When Fe7Co in Im-3m, No. 229 is calculated with DFT-r2SCAN, the one-dimensional rms displacement of Fe atoms at 0 K is 0.039 Å and the one-dimensional rms displacement of Co atoms at 0 K is 0.038 Å.